Calculated properties

compound & symmetry & system & functional & remark & result \\
\hline
Rb$_{2}$Ge$_{2}$Cl$_{3}$I$_{3}$ & Pmmm & - & GGA-PBE & doubtful: the gap is so narrow that the bands may be inverted & directionally averaged hole effective mass (harmonic mean) 0.049 mₑ \\
FeMnAs & P4$_{2}$/nmc & same cell size and shape as LiMnAs & GGA-PBE & - & computed band gap 0.00 eV \\
ScNiBi & F$\bar{4}$3m & same cell size and shape as ScNiSb & CHGNet 0.3.0 (machine-learned potential) & - & modulus of rigidity (Hill average) 21.72 GPa; Hill-averaged Young's modulus 61.00 GPa; elastic stiffness coefficient c$_{11}$ 154.2 GPa; elastic stiffness coefficient c$_{12}$ 82.49 GPa; elastic stiffness coefficient c$_{44}$ 15.33 GPa; Poisson's ratio (Voigt–Reuss–Hill average) 0.404 \\
SnSiO4 & P21/c & -2.4% biaxial strain in the (001) plane & HSE06@PBE & - & computed lowest direct band-gap energy E$_{dir}$ 4.387 eV \\
Ti$_{2}$IrCu & P4/mmm & - & MACE-MPA-0 (machine-learned potential) & without LO-TO splitting & maximum zone-center phonon frequency (no LO-TO splitting) 266 1/cm \\
V$_{2}$CO & R$\bar{3}$m & - & PET-OMat-S (machine-learned potential) & - & elastic stiffness coefficient c$_{44}$ 95.07 GPa; Poisson's ratio (Voigt–Reuss–Hill average) 0.274; v$_{L}$ (polycrystal) 7.712 km/s; polycrystalline transverse sound velocity 4.305 km/s; Debye temperature derived from elastic moduli 663.3 K \\
LaBiAl$_{2}$O$_{6}$ & P4$_{2}$/mcm & - & GGA-PBE & - & atomic volume 11.1 Å^3/atom \\
PbNiCl$_{4}$ & C2/m & - & rev-vdW-DF2 & - & net magnetic moment μ 0.33 Bohr magnetons per atom \\
Cu$_{2}$InGaSe$_{4}$ & I$\bar{4}$ & +1.5% uniaxial deformation along [001] & PET-OMat-S (machine-learned potential) & - & atomic volume 24.0 Å^3/atom \\
boron nitride & Fmm2 & +4.5% biaxial strain parallel to (010), zero out-of-plane strain & rev-vdW-DF2 & - & strain energy 108.2 meV per atom; mean biaxial stress (tension positive) 38.74 GPa \\
TlNbS$_{3}$ & Pnma & - & MACE-MPA-0 (machine-learned potential) & doubtful: it relaxed to a cell whose proportions differ from the given one's by over 8%; without LO-TO splitting & maximum zone-center phonon frequency (no LO-TO splitting) 420 1/cm \\
BaPbZr$_{2}$O$_{6}$ & Pmm2 & -3% (001) biaxial strain & vdW-DF & - & strain energy 20.21 meV per atom; mean biaxial stress (tension positive) -6.205 GPa \\
Ni$_{4}$MgPb & P$\bar{6}$m2 & at 10 GPa & GGA-PBE & - & density of states N(E) averaged over approximately E$_{F}$ ± 0.2 eV 0.630 states/eV per atom \\
LaYCuO$_{4}$ & Aem2 & +1.2% (010) biaxial strain & GGA-PBE & - & longest La–neighbour distance in the first coordination sphere 2.936 Å; lattice strain Δd/d$_{0}$ of the (010) planes -1.066 % \\
Sn$_{4}$Si$_{3}$C & Pm & - & LDA & - & density of states N(E) averaged over approximately E$_{F}$ ± 0.2 eV 0.299 states/eV per atom \\
SrBi$_{2}$Te$_{4}$ & - & 2D slab & PET-OMAD-S (machine-learned potential) & - & formation energy per atom -0.60 eV atom⁻¹ \\